Simulation summary

We ran r²SCAN on N at an interstitial site (N_i) in titanium carbide (space group Fm-3m, No. 225) (most stable site, N takes a site of C and pushes that atom out, N next to 6 Ti, host C displaced off the lattice sites, N taken from N2 gas) (remark: not checked against measurements; the lowest interstitial has a host atom off its site, which may take a high barrier to reach; in the undisturbed crystal it would dissolve less, bind to vacancies much more strongly and perhaps move faster) and found that its solution energy (without zero-point energy) is 1.13 eV and its solution energy (with zero-point energy) is 1.15 eV.
We ran r²SCAN on Al-site Sn at the [1-10] symmetric tilt Σ3 (112) grain boundary in CsCl-type IrAl (substituting on the most compressed Al site, one solute atom per 0.88 nm²) (remark: not checked against measurements) and found that its segregation energy from a substitutional site in bulk IrAl (negative if bound) is -0.41 eV.
When a C–O defect pair (C_N–O_N) in wurtzite aluminum nitride (space group P63mc, No. 186) (charge +1, spin 1/2, about C1 symmetry, nucleus: Al with 2 N at 1.86 to 1.87 Å, 1 C at 1.91 Å and 1 O at 1.96 Å, 1.91 Å from the atom with the most spin) is calculated with r²SCAN on HSE06 geometries, the quadrupole coupling eQVzz/h of ²⁷Al is 15.5 MHz and the net spin on the atom (in its Voronoi cell) is 0.000 electrons.
When P incorporated on the S sublattice (P_S) in zinc-blende ZnS (net spin 1 μB at charge 0 and 0 μB at charge -1) is calculated with HISS (remark: such values missed their lab check), the vertical emission energy if radiative (electron capture at charge 0) is 2.13 eV, the vertical photoionization energy (electron release from charge -1) is 3.33 eV, the vertical emission energy if radiative (hole capture at charge -1) is 0.60 eV and the vertical photoionization energy (hole release from charge 0) is 1.80 eV.
We ran r²SCAN+rVV10 on the reaction GaCl3(g) + NH2* → NH(GaCl2)* + HCl(g) (exchange with a surface group; the two bonds swap partners) at a surface In atom on InN (10-10) surface, otherwise clean (a neighbouring N bears H, 1.61 nm² cell) (remark: the surface rearranged as it relaxed) and found that its zero-point correction to the adsorption energy before reaction is 0.03 eV and its zero-point correction to the reaction energy (from the separated reactants to the separated products) is -0.14 eV.
When (Ca, Zr)-codoped w-GaN with Ca on 16.7% and Zr on 16.7% of cation sites ((0001) film at +2% biaxial strain, one quasi-random Ga32Ca8Zr8N48 cell, single domain) is calculated with GGA-PBEsol (remark: the same calculation in r2SCAN+rVV10 missed its lab check), the piezoelectric constant d33,f of a clamped film (along its normal) is 11.46 pm/V.
When a Ga atom (neighbours O at 1.88, 1.96, 1.96 and 2.01 Å; H at 1.66 Å; nearest metal In at 2.95 Å; 1.66 Å from the defect) at an O vacancy with one H 2.8 Å away (charge -1; as H on metal; the missing O was bonded to 3 In and 1 Ga; the metals nearest to the vacant site are Ga at 1.4 Å, In at 2.0 Å, In at 2.5 Å, In at 3.6 Å and Ga at 3.9 Å) in amorphous 3:1:1 indium-gallium-zinc oxide is calculated with HSE06 ΔSCF on r²SCAN geometries (remark: not checked against measurements; a learned potential made the glass; metals trap two of the electrons, and in HSE06 such forms are almost never as stable as charge +1; without the cell's charged background, about 0.2 eV higher per unit of positive charge), the core-level Ga 2p binding-energy shift (relative to its element's mean in the defect-free film) is -0.28 eV.
When near-interfacial oxygen vacancy in the HfO2/Ge(001) system (2.3 Å into the amorphous HfO2 from interface 2, the lower (001) face of Ge against HfO2, at a site bonded to 3 Hf) is calculated with HSE (remark: one site in one model; shallow levels aren't counted; a lower structure may be missing), the stable charge across the gap of Ge is 2 e.
When an In atom (bonded to 5 O; 3.68 Å from the defect) at an O vacancy with one H 3.5 Å away (charge -1; as H on metal; the missing O was bonded to 3 In and 1 Ga; the metals nearest to the vacant site are In at 1.6 Å, In at 1.8 Å, In at 2.2 Å, Zn at 3.5 Å and Ga at 3.6 Å) in glassy InGaZnO4 is calculated with r²SCAN (remark: not checked against measurements; a learned potential made the glass; metals trap two of the electrons, and in HSE06 such forms are almost never as stable as charge +1; without the cell's charged background, about 0.2 eV higher per unit of positive charge; with the core hole its sign may differ), the initial-state In 1s binding-energy shift (relative to its element's mean in the defect-free film) is 0.10 eV and the initial-state In 1s binding-energy shift (relative to the same atom without the defect) is -0.10 eV.
When additional O adatom on Rh(111) already carrying 9.9 O atoms/nm² (1.01 nm² cell) is calculated with optB88-vdW//rev-vdW-DF2 (remark: the same calculation in rev-vdW-DF2 missed its lab check on clean surfaces; the layer rearranges into a higher form than its reference, and a lower one may exist; the search may have missed a lower arrangement of the layer), the formation energy (against H2O(g) and H2(g)) is 1.39 eV and the change in adsorption energy from the clean surface (positive if weaker) is 1.24 eV.
When an In atom (bonded to 5 O; 2.43 Å from the defect) at an O vacancy (charge +2; the missing O was bonded to 4 In and 1 Zn; nearest metals Zn at 2.3 Å, In at 2.4 Å, In at 2.4 Å, In at 2.5 Å and In at 2.8 Å) in amorphous oxide of In and Zn in the atomic ratio 2:1 is calculated with r²SCAN (remark: not checked against measurements; a learned potential made the glass; includes a lasting rearrangement of the glass; without the cell's charged background, about 0.2 eV higher per unit of positive charge; with the core hole its sign may differ), the initial-state In 1s binding-energy shift (relative to its element's mean in the defect-free film) is 0.38 eV and the initial-state In 1s binding-energy shift (relative to the same atom without the defect) is -0.04 eV.
When a Sn–Co defect pair (Sn_Si–Co_i) in diamond cubic silicon (charge +1, spin 1, about C2v symmetry, nucleus: Si with 4 Si at 2.35 to 2.39 Å and 1 Co at 2.40 Å, 2.4 Å from the atom with the most spin, mean of 2 alike) is calculated with HSE (remark: the isotropic part lacks core polarization), the principal ²⁹Si hyperfine value (smallest in size) is -3.47 MHz, the principal ²⁹Si hyperfine value (middle in size) is -6.55 MHz and the principal ²⁹Si hyperfine value (largest in size) is -7.26 MHz.